PBEsol on HSE06 geometries predicts that Se replacing O (Se_{O}) in corundum (alumina) (charge +1, spin 1/2, about C2 symmetry, nucleus: Al with 6 O at 1.85 to 2.04 Å, 4.74 Å from the atom with the most spin, mean of 2 alike) (remark: this charge is never the stable one; the isotropic part lacks core polarization) has an isotropic ²⁷Al HFCC of 7.12 MHz and a ²⁷Al anisotropic hyperfine constant b (A∥ = a + 2b) of 1.34 MHz.
PBEsol on HSE06 geometries gives the Mg-Y pair (Mg_{Al}–Y_{Al}) in wurtzite aluminum nitride (charge +1, spin 1, about C1 symmetry, nucleus: Al with 4 N at 1.85 to 1.91 Å, 1.91 Å from the atom with the most spin) (remark: the isotropic part lacks core polarization) an isotropic ²⁷Al HFCC of -9.20 MHz and a ²⁷Al anisotropic hyperfine constant b (A∥ = a + 2b) of 0.71 MHz.